| formula | space group | system | method | remark | result |
|---|---|---|---|---|---|
| a-Si3N4 with 4.3 NH2/nm² and 4.3 NH/nm² | - | HfCl4 adsorbed on a full inhibitor layer of acetic acid (bound by AcOH + NH2* → C2H3O2* + NH3; 4.3 per nm²), 1.16 nm² cell | optB88-vdW//r2SCAN+rVV10 | not checked against measurements; one patch of a glass that a learned potential made; the slab has a lower form | molecular adsorption energy (negative if bound) -1.75 eV |
| Si | - | B_i defect, charge 0, spin 1/2, about Cs symmetry, nucleus: Si with 4 Si at 2.32 to 2.35 Å, 6.67 Å from the atom with the most spin | HSE06 | this charge is never the stable one; the isotropic part lacks core polarization | smallest-magnitude principal value of the ²⁹Si hyperfine tensor -14.5 MHz; intermediate-magnitude principal value of the ²⁹Si hyperfine tensor -15.5 MHz; largest-magnitude principal component of A(²⁹Si) -20.7 MHz |
| adsorption system of F2 on hydroxylated HfO2(-111) (monoclinic phase), 2.3 terminal and 2.3 bridging OH nm^-2 | - | coverage 0.76 per nm², intact | r2SCAN+rVV10 | not checked against measurements; at best metastable, as a reacted form is lower in r2SCAN+rVV10 | Ead (negative values indicate attraction to the surface) -0.25 eV |
| hydroxylated α-Al2O3(0001) slab bearing 15.3 bridging OH per square nanometer of surface | - | band of the symmetric Mo-F stretch of F bonded to Mo (mixed with the bend of OH bonded to two Al; one mode per cell) at the reacting site after the step O-MoF5* + H2O → O-MoF4(OH)* + HF (earlier: MoF6 binds at O-H and loses F as HF), 1.4 nm² cell | PBEsol | not checked against measurements; the product may have lower forms; less sure, as it couples to atoms that were held | IR band intensity per simulation cell (electric field along the surface normal) 52 km/mol |
| interstitial O in a non-crystalline In-Ga-Zn mixed oxide (In:Ga:Zn = 3:1:2 by moles of metal) | - | at a site where it rests at charge 0 as a peroxide ion, with O bonded to Ga at 1.89 Å, In at 2.25 Å, and O bonded to In at 2.29 Å, In at 2.31 Å | DD-PBE0 | a learned potential made the glass; not checked against measurements, and a related check on crystals missed; a single hole may be bound too weakly; one site in one model; a lower form of another sort isn't counted | (0/-) thermodynamic transition level below the conduction band edge 0.14 eV; (-/2-) thermodynamic transition level below the conduction band edge 2.02 eV; (0/-) thermodynamic transition level above the valence band edge 2.80 eV; (-/2-) thermodynamic transition level above the valence band edge 0.91 eV |
| gaseous Mo(PF3)3⁺ | - | doublet, cation of: tris(trifluorophosphine)molybdenum | PBE0-D3(BJ)//ωB97X-D3(BJ) | - | E_elec(S = 3/2) − E_elec(S = 1/2) 0.22 eV |
| gaseous NbH4⁺ | - | triplet, rearranged, cation of: niobium tetrahydride | ωB97X-D3(BJ) | - | d_min(Nb–H) 1.841 angstrom |
| 2-atom Ni cluster on the bare GaAs(110) surface | - | lowest form found, including any reaction with the surface | r2SCAN+rVV10 | this method missed its lab check; an atom lies within the surface; it reacts with the surface, and a lower structure may well be missing | average adatom–adatom binding energy per atom of the cluster, isolated-adatom reference (positive = attractive) 0.01 eV; ΔE per atom relative to bulk metal 1.12 eV; per-atom atomisation energy of the adsorbed cluster into gas-phase atoms, leaving the clean slab 3.73 eV |
| bare Ir(111) slab | - | S atom (bonded to 4 F, and to Ir of the surface) of intact adsorbed SF4, coverage 0.98 per nm² | r2SCAN+rVV10 | at best metastable, as a reacted form is lower | shortest S-F bond distance 1.57 angstrom; longest S–F bond length 1.67 angstrom; adsorbate–substrate bond distance d(S–Ir) 2.18 angstrom; perpendicular height above the outermost heavy atom of the adsorbate-free substrate 2.4 angstrom |
| clean CoSi2(111) with the surface stacking sequence Si/Co/Si | - | surface Co atom (bonded to 7 Si, and to Al of the adsorbate; 0.6 Å below the adsorbate-free surface's top heavy atom; one of 3 alike) beside reacted AlMe3 (split into CH3Al (on Co and Si) and 2 × CH3 (on Si)), coverage 0.91 per nm² | r2SCAN ΔSCF on r2SCAN+rVV10 geometries | its lab check passed, but had no case like this; its calibration, in a metal, may not carry over; other products may be lower | Co 2p3/2 core-level binding energy relative to EF (calibrated against one experimental peak) 778.22 eV |
| gaseous ZrO2 | - | name: zirconium dioxide | binary-encounter-Bethe (BEB) theory on Hartree-Fock orbitals with an ωB97M-V threshold | not checked against measurements; Hartree-Fock's electronic state may differ from DFT's | total electron-impact ionization cross section at 70 eV 7.98 Å²; total electron-impact ionization cross section at 100 eV 7.98 Å²; total electron-impact ionization cross section at 200 eV 6.65 Å²; total electron-impact ionization cross section at 500 eV 4.07 Å²; total electron-impact ionization cross section at 1000 eV 2.51 Å² |
| Si-Si cleavage reaction between F⁻(aq) and the Si(SiH3)2F-SiH3 cluster model of silicon | - | 3 further explicit waters, etchant at 1 mol/L, associative path | ωB97M-V/C-PCM//B3LYP-D4 | this method missed its lab check; no saddle was found, so a constrained structure stands in for it | ΔG_TS1 relative to the sum of the isolated reactants (Si–F bond making, T = 25 °C) 38.6 kJ mol⁻¹; free energy of the second transition state (Si–Si bond breaking) with respect to the isolated reactants at 25 °C 54.3 kJ mol⁻¹ |
| amorphous silicon oxycarbide with 9% C and no H (modelled as Si42C10O64) | - | reaction Si-C + HF → Si-F + H-C of one molecule with one Si-C bond, at one 1.89 Å bond picked as typical, with the attacked Si bonded to 3 O and 1 C, and the leaving C to 4 Si at angles of 107°, 114° and 117° to the bond, at the transition state | r2SCAN+rVV10 | the glass is a bond-switching model | Bader charge on the attacked Si atom 3.16 e; leaving C Bader charge -2.46 e; net atomic charge of the molecule's F from Bader analysis -0.77 e; net Bader charge on the transferring H 0.37 e |
| amorphous In-Ga-Zn-O (In:Ga:Zn = 1:3:2) | - | In atom (with a share of the trapped electrons; neighbours O at 2.09, 2.17, 2.25 and 2.40 Å; nearest metal Zn at 2.67 Å; 3.27 Å from the defect) at interstitial H (charge -1; as a hydroxyl; nearest metals Ga at 2.4 Å, Zn at 2.6 Å, In at 2.9 Å, Zn at 3.0 Å and Zn at 3.0 Å) | r2SCAN | not checked against measurements; a learned potential made the glass; metals trap two of the electrons, and in HSE06 such forms are almost never as stable as charge +1; includes a lasting rearrangement of the glass; without the cell's charged background, about 0.2 eV higher per unit of positive charge; with the core hole its sign may differ | In 1s BE shift (initial state only) vs. mean In BE of the defect-free film -0.07 eV; In 1s binding energy shift in the initial-state approximation, relative to the same atom without the defect 0.06 eV |
| pair of neutral Xe and Hg atoms in vacuum | - | lowest electronic state found, positive if the Hg end is positive | scalar-relativistic r2SCAN | - | μ at 0.9 Å separation 0.39 D; μ at 1 Å separation -2.03 D; μ at 1.1 Å separation -3.25 D; μ at 1.2 Å separation -3.74 D; μ at 1.3 Å separation -3.90 D; μ at 1.4 Å separation -3.94 D |
| InGaZnO4 in the amorphous phase | - | In atom (bonded to 5 O; 3.73 Å from the defect) at interstitial H (charge -1; as a hydroxyl; nearest metals Zn at 2.4 Å, Ga at 2.4 Å, Zn at 2.5 Å, In at 2.7 Å and In at 2.8 Å) | r2SCAN | such values missed their lab check, which had only other elements; a learned potential made the glass; metals trap two of the electrons, and in HSE06 such forms are almost never as stable as charge +1 | C_Q(¹¹⁵In) -308 MHz; electric field gradient asymmetry parameter 0.88 |
| Au2 cluster adsorbed on monolayer MoS2 | - | lowest form found, unreacted with the surface | r2SCAN+rVV10 | this method missed its lab check | average adatom–adatom binding energy per atom of the cluster, isolated-adatom reference (positive = attractive) 0.96 eV; E_detach (one atom to an isolated adatom) 1.92 eV; ΔE per atom relative to bulk metal 1.82 eV; per-atom atomisation energy of the adsorbed cluster into gas-phase atoms, leaving the clean slab 2.00 eV |
| gas-phase reaction SiMe2Cl2 + NH3 → SiMeCl2(NH2) + CH4 | - | - | transition-state theory on CCSD(T)//PBE0-D3(BJ) | not checked against measurements; the barrier from the reactants' complex may be much higher | log10 of the effective first-order rate constant in s⁻¹ for 100 Pa of coreactant at 200 °C -20.4; log10 of the effective first-order rate constant in s⁻¹ for 100 Pa of coreactant at 300 °C -16.4; log10 of the effective first-order rate constant in s⁻¹ for 100 Pa of coreactant at 400 °C -13.6 |
| monoclinic (P21/c) HfO2 with La on 12.5% of the cation sites and compensating vacancies on 3.12% of the O sites, with the dopants clustered on neighbouring sites | - | stress-free, Hf28La4O62 cell | r2SCAN+rVV10 | - | mean net Bader charge of La 2.14 e; mean net Bader charge of Hf 2.71 e; mean net Bader charge of O -1.36 e |
| gas-phase reaction MoCl5(hmds) → MoCl5 + hmds | - | hmds: bis(trimethylsilyl)amido | a collision-limit estimate on ωB97M-V//PBE0-D3(BJ) | not checked against measurements; unsure, as CCSD(T) disagrees | upper-bound log10 k(p→∞) at 200 °C, with k in s⁻¹ 7.5; upper-bound log10 k(p→∞) at 300 °C, with k in s⁻¹ 9.9; upper-bound log10 k(p→∞) at 400 °C, with k in s⁻¹ 11.7 |
| the gas-phase dissociative ionization e⁻ + GeHI2 → GeHI⁺ + I + 2 e⁻ | - | - | r2SCAN-D4//ωB97X-D3(BJ) | not checked against measurements | thermochemical threshold Eth(0 K) 10.43 eV |
| α-GeTe | R3m | O on Te's site | r2SCAN+rVV10 | this charge state isn't settled | QTAIM charge of the O atom with the defect in the -2 charge state -1.28 e |
| cleavage of the SiH2-Si backbond by HF2⁻ in water on an edge of the H-capped Si10 cage model of Si(100) | - | 3 further explicit waters, etchant at 1 mol/L, associative path | ωB97M-V/SMD//B3LYP-D4 | this method missed its lab check; no saddle was found, so a constrained structure stands in for it | electronic energy of the second transition state (Si–Si bond breaking) with respect to the isolated reactants 38.6 kJ mol⁻¹ |
| slab model of the orthorhombic Pca21 Hf0.5Zr0.5O2 (101) surface (free-standing, 8 cation layers) | - | polar axis c, Hf and Zr in alternate planes, with 3 H2O taken up on each face per 37 Å² cell | r2SCAN+rVV10 | not checked against measurements | bulk energy of the parent phase with respect to monoclinic P21/c bulk 38.7 meV per cation |